- CoRuNi₂Cu₈ (space group I4/mmm): MACE-MPA-0 (machine-learned potential) lowest Γ-point phonon frequency excluding acoustic modes (imaginary reported as negative) 84.45 1/cm
- GdNi₄Ga₂Al (space group R-3m): SevenNet-0 (machine-learned potential) polycrystalline shear modulus in the Voigt-Reuss-Hill approximation 24.12 GPa, modulus of elasticity (Hill average) 67.35 GPa, elastic constant C11 172.2 GPa, elastic constant C12 107.6 GPa, elastic constant C13 77.46 GPa, elastic constant C33 127.5 GPa